1. monoclinic Sc₂YO₄(2 0 1) surface in Pm: r2SCAN meta-GGA surface energy σ 1.23 J/m2
2. MgBeSn2P4 in I-4, (121) surface: r2SCAN meta-GGA surface energy σ 0.87 J/m2
3. monoclinic IrBaO₃(1 1 0) surface in C2/m: r2SCAN meta-GGA surface energy σ 0.96 J/m2
4. cubic SnCe₃(1 1 1) surface in Pm3̄m: r2SCAN meta-GGA surface energy σ 0.97 J/m2
5. tetragonal MnTbSi(0 0 1) surface in P4/nmm: r2SCAN meta-GGA surface energy σ 1.03 J/m2
6. orthorhombic SnMgAsP(1 0 2) surface in I2₁2₁2₁: r²SCAN+rVV10 surface energy σ 0.85 J/m2
7. V2AlB6 in P6/mmm, (0001) surface: r2SCAN meta-GGA surface energy σ 2.57 J/m2
8. tetragonal Al₁₁S₁₆(0 0 1) surface in P4̄m2: r2SCAN meta-GGA surface energy σ 0.34 J/m2
9. monoclinic NbLa₂KO₆(0 0 1) surface in C2/m: r2SCAN meta-GGA surface energy σ 0.52 J/m2
10. orthorhombic SnCdLi₂Se₄(2 3 0) surface in Pmn2₁: r²SCAN+rVV10 surface energy σ 0.38 J/m2
11. monoclinic Mo₂W₂V(1 1 1) surface in C2/m: r2SCAN meta-GGA surface energy σ 3.24 J/m2
12. monoclinic Zn₂HgMg₂Se₅(3 0 2̄) surface in C2: r2SCAN meta-GGA surface energy σ 0.41 J/m2
13. tetragonal MgCa₃Se₄(1 1 0) surface in P4/mmm: r²SCAN+rVV10 surface energy σ 0.50 J/m2
14. Y2AlTe in Cmcm, (010) surface: r2SCAN meta-GGA surface energy σ 0.30 J/m2
15. trigonal CuYTe₂(011̄3) surface in P3m1: r²SCAN+rVV10 surface energy σ 0.48 J/m2
16. Sb2AsTe in R-3m, (11-26) surface: r²SCAN+rVV10 surface energy σ 0.34 J/m2
17. rhombohedral ordered Hf₀.₇₅Zr₂.₂₅O(112̄6) surface in R32: r2SCAN meta-GGA surface energy σ 1.84 J/m2
18. monoclinic HfIn₂S₃(2 0 1) surface in P2₁/m: r²SCAN+rVV10 surface energy σ 0.34 J/m2
19. Co3Sn7 in Im-3m, (100) surface, no spin: r2SCAN meta-GGA surface energy σ 0.54 J/m2
20. tetragonal Ir₅Ta₄(2 1 1) surface in I4/mmm: r2SCAN meta-GGA surface energy σ 2.89 J/m2
21. monoclinic ScBi₂S₄Br(1 0 2̄) surface in P2₁/m: r²SCAN+rVV10 surface energy σ 0.23 J/m2
22. monoclinic Al₃Au₂La(1 1 3̄) surface in C2/m: r2SCAN meta-GGA surface energy σ 1.06 J/m2
23. cubic ordered Mg₀.₇₅Cd₀.₂₅S(2 2 1) surface in P4̄3m: r2SCAN meta-GGA (remark: may be polar) surface energy σ 0.87 J/m2
24. rhombohedral Mn₃TeO₆(0001) surface in R3̄: r²SCAN+U surface energy σ 0.89 J/m2